{"compound": "tungsten molybdenum rhenium telluride W2MoReTe8", "space_group": "#6", "system": "-1.6% isotropic strain within the (001) plane", "method": "PBE+D3(BJ)", "density of states within about 0.4 eV of the Fermi level [states/eV per atom]": 0.358, "energy relative to the unstrained cell [meV/atom]": 6.133, "mean in-plane stress, positive in tension [GPa]": -2.606}
{"compound": "Na9Ga4 intermetallic", "space_group": "#63", "method": "r²SCAN", "density of states within about 0.4 eV of the Fermi level [states/eV per atom]": 0.377}
{"compound": "Mo3Si5C8", "space_group": "#156", "system": "+1% isotropic strain within the (10-10) plane", "method": "optB86b-vdW", "density of states within about 0.4 eV of the Fermi level [states/eV per atom]": 0.404}
{"compound": "hafnium niobium carbide Hf5NbC6", "space_group": "#12", "system": "-1% isotropic strain within the (001) plane", "method": "r²SCAN", "density of states within about 0.4 eV of the Fermi level [states/eV per atom]": 0.160, "mean in-plane stress, positive in tension [GPa]": -6.207}
{"compound": "Ti3VSi8", "space_group": "C222", "method": "SCAN", "density of states within about 0.4 eV of the Fermi level [states/eV per atom]": 0.294}
{"compound": "Ti3VNi2Al6", "space_group": "P2/m", "method": "PBEsol", "density of states within about 0.4 eV of the Fermi level [states/eV per atom]": 0.667}
{"compound": "CuCr2S2Te2", "space_group": "#8", "method": "LDA", "density of states within about 0.4 eV of the Fermi level [states/eV per atom]": 0.408, "spin polarisation near the Fermi level [%]": 29.24, "largest spin moment on one atom [μB]": 2.532}
{"compound": "CrS2", "space_group": "Fd-3m", "system": "+3% biaxial strain in the (001) plane, other dimensions held", "method": "PBEsol", "density of states within about 0.4 eV of the Fermi level [states/eV per atom]": 0.687, "spin polarisation near the Fermi level [%]": 79.46, "largest spin moment on one atom [μB]": 2.299, "energy relative to the unstrained cell [meV/atom]": 10.00, "mean in-plane stress, positive in tension [GPa]": 3.069}
{"compound": "palladium platinum telluride PdPt2Te3", "space_group": "#36", "method": "PBE", "density of states within about 0.4 eV of the Fermi level [states/eV per atom]": 0.554}
{"compound": "ruthenium cobalt nickel silicide RuCoNi2Si8", "space_group": "#99", "method": "LDA", "density of states within about 0.4 eV of the Fermi level [states/eV per atom]": 0.300}
{"compound": "Ta", "space_group": "I4/mmm", "method": "PBE", "density of states within about 0.4 eV of the Fermi level [states/eV per atom]": 1.184}
{"compound": "ordered Zr0.5Ti0.5Si2", "space_group": "#12", "system": "+0.5% isotropic strain within the (010) plane", "method": "r²SCAN", "density of states within about 0.4 eV of the Fermi level [states/eV per atom]": 0.278, "energy relative to the unstrained cell [meV/atom]": 0.531, "mean in-plane stress, positive in tension [GPa]": 1.242}
{"compound": "Fe7CoPtNi5 intermetallic", "space_group": "#99", "method": "PBEsol", "density of states within about 0.4 eV of the Fermi level [states/eV per atom]": 0.924, "spin polarisation near the Fermi level [%]": -34.77, "largest spin moment on one atom [μB]": 2.619}
{"compound": "tin molybdenum sulfide SnMoS5", "space_group": "#31", "method": "PBE", "density of states within about 0.4 eV of the Fermi level [states/eV per atom]": 0.378}
{"compound": "Ni9Pt2Pd intermetallic", "space_group": "#123", "method": "PW91", "density of states within about 0.4 eV of the Fermi level [states/eV per atom]": 1.500, "spin polarisation near the Fermi level [%]": -59.79, "largest spin moment on one atom [μB]": 0.764}
{"compound": "zirconium tungsten nitride ZrWN2", "space_group": "#174", "system": "-1% isotropic strain within the (10-10) plane", "method": "AM05", "density of states within about 0.4 eV of the Fermi level [states/eV per atom]": 0.152, "energy relative to the unstrained cell [meV/atom]": 4.259, "mean in-plane stress, positive in tension [GPa]": -6.029}